Computed values

rev-vdW-DF2 gives trigonal GeIn4STe6 [P-3m1, no. 164] (ε_biax = -2% in the (0001) plane) an electronic density of states near the Fermi level (within about 0.4 eV) of 0.388 states/eV per atom, a ΔE vs. the undeformed cell of 4.294 meV atom⁻¹ and an average in-plane stress (tensile positive) of -1.167 GPa.
PET-OMat-S (machine-learned potential) gives monoclinic Pd4Cu3Sn2 [C2/m, no. 12] a min. optical phonon freq. at Γ (imag. as negative) of 58.07 cm^-1.